First-principles data

Q: What does LC-ωPBE-D3(BJ)/SMD//B3LYP-D4 give for hydrolytic Si–N scission by the acid H3O⁺(aq) in a Si(NH2)3-NHSiH3 cluster representing silicon nitride (3 further explicit waters, etchant at 1 mol/L, a second alternative to the lowest path found, associative path) (remark: this method missed its lab check; ωB97M-V's Si-N barriers are far below those from measured etch rates)?
A: The Δ‡G at 25 °C (greatest increase from the reactants or any preceding local minimum) is 69.1 kJ/mol.

Task: estimate the LC-ωPBE-D3(BJ)/SMD//B3LYP-D4 result for the aqueous cleavage of the Sc-O bond of Sc(OH)F(H2O)-OSc(OH)2(H2O) (a cluster model of Sc2O3) by HF2⁻ (3 further explicit waters, etchant at 1 mol/L, a path on which the metal first binds the new group) (remark: this method missed its lab check; the metal has fewer neighbors than in many solids, so may react far more easily than its film; the metal may hold too few waters; ωB97M-V's barriers on metals are below measured ones; forms with a further bridge, which can be much lower, were left out).
Answer: Δ‡G at 25 °C (greatest increase from the reactants or any preceding local minimum) 52.2 kJ/mol and log10 of the pseudo-first-order Eyring rate constant per bond in s⁻¹ at 25 °C and 1 mol/L etchant 3.6

Q: What does PBE0-D3(BJ)/SMD//B3LYP-D4 give for the aqueous cleavage of the P-O bond of PO(OH)2-OSi(OH)3 (a cluster model of phosphosilicate glass) by acid hydrolysis with H3O⁺ (3 further explicit waters, etchant at 1 mol/L, associative path) (remark: this method missed its lab check; probably too high, as the hydronium must stay beside the bond)?
A: The Δ‡G at 25 °C (greatest increase from the reactants or any preceding local minimum) is 117.8 kJ/mol and the log10 of the pseudo-first-order Eyring rate constant per bond in s⁻¹ at 25 °C and 1 mol/L etchant is -7.8.

Task: estimate the LC-ωPBE-D3(BJ)/SMD//B3LYP-D4 result for the reaction of the F⁻ anion with SiH2(GeH3)–GeH3 (model compound for SiGe) that cleaves the Si–Ge linkage in water (3 further explicit waters, etchant at 1 mol/L, associative path) (remark: this method missed its lab check; ωB97M-V's barriers for Ge and SiGe are far above those from measured etch rates).
Answer: Δ‡G at 25 °C (greatest increase from the reactants or any preceding local minimum) 101.3 kJ/mol and log10 of the pseudo-first-order Eyring rate constant per bond in s⁻¹ at 25 °C and 1 mol/L etchant -5.0

Task: estimate the ωB97M-V/C-PCM//B3LYP-D4 result for the aqueous oxidation of the Si-P bond of SiH2(OH)-PH2 (a cluster model of phosphorus-doped silicon) by HO2⁻ (3 further explicit waters, etchant at 1 mol/L, multistep oxidation) (remark: this method missed its lab check).
Answer: Δ‡G at 25 °C (greatest increase from the reactants or any preceding local minimum) 44.7 kJ/mol and log10 of the pseudo-first-order Eyring rate constant per bond in s⁻¹ at 25 °C and 1 mol/L etchant 5.0

Task: estimate the ωB97M-V/SMD//B3LYP-D4 result for the Hf-O bond-breaking step in the wet etch of Hf(OH)3-OSi(OH)3 (cluster model of Hf silicate) by aqueous HF with H3O⁺ (3 further explicit waters, etchant at 1 mol/L, its parts already together, a path on which the metal first binds the new group) (remark: this method missed its lab check; the metal has fewer neighbors than in many solids, so may react far more easily than its film; the metal may hold too few waters; ωB97M-V's barriers on metals are below measured ones; forms with a further bridge, which can be much lower, were left out).
Answer: Δ‡G at 25 °C (greatest increase from the reactants or any preceding local minimum) 62.6 kJ/mol and log10(k_Eyring/s⁻¹) per bond at 25 °C with 1 mol/L pre-associated etchant 1.8

Task: estimate the r2SCAN-D4/SMD//B3LYP-D4 result for the aqueous cleavage of the Si-O bond of SiF3-OB(OH)2 (a cluster model of borosilicate glass) by H3PO4 (3 further explicit waters, etchant at 1 mol/L, associative path) (remark: this method missed its lab check; rough, as its top isn't a saddle).
Answer: Δ‡G at 25 °C (greatest increase from the reactants or any preceding local minimum) 23.3 kJ/mol and log10 of the pseudo-first-order Eyring rate constant per bond in s⁻¹ at 25 °C and 1 mol/L etchant 8.7

Task: estimate the PBE0-D3(BJ)/SMD//B3LYP-D4 result for aqueous-phase Si–C bond cleavage by H2O in Si(OH)3-CH2SiH3 (SiC or SiCO cluster model) (4 further explicit waters, in pure water, associative path) (remark: this method missed its lab check).
Answer: Δ‡G at 25 °C (greatest increase from the reactants or any preceding local minimum) 171.9 kJ/mol and log10 of the reaction rate per bond in 1/s from the Eyring equation for pure water at 25 °C -17.3